Computed values

Within r2SCAN+U, SrCuIrO5 [C2/c] is found to have a magnetic moment per atom of 0.00 μB/atom.

Within HSE06, Tm2NdCs3Se6 [C2/m, no. 12] (remark: 4f levels left out) is found to have a calculated electronic band gap of 2.57 eV.

Sr2AuGa4Ge3 [P-4m2] was studied in r²SCAN, where its DOS at the Fermi level (SOC included) equals 0.29 per eV per atom.

InNaK2Br4 [P2/m, no. 10] was studied in r2SCAN+rVV10, where its energy separation between the two highest valence bands equals 1.70 eV.

Within r2SCAN+U shifted to the HSE06 gap, VSn2CsF8 [P-1, no. 2] is found to have a direct absorption onset at α = 1 μm⁻¹ of 3.58 eV, a calculated onset energy in excess of the band gap Eg of 0.16 eV, a direct absorption onset at α = 10 μm⁻¹ of 5.93 eV, an α at 589 nm (direct transitions only) of 0.00 per μm and a maximum theoretical PV efficiency for a 0.5-micrometer-thick absorber (direct absorption only) of 0.4 %.

Within HSE06, PdHfF6 [Fm-3m] is found to have a calculated electronic band gap of 4.64 eV.

Nb2Ti5O14 [Cmmm, no. 65] was studied in HSE06, where its calculated electronic band gap equals 0.00 eV.

Within r2SCAN+U, Mo2SrBaO6 [I4/mmm, no. 139] is found to have an avg. Bader charge (Ba) of 1.57 e, an avg. Bader charge (Sr) of 1.65 e, an avg. Bader charge (Mo) of 2.31 e and an avg. Bader charge (O) of -1.31 e.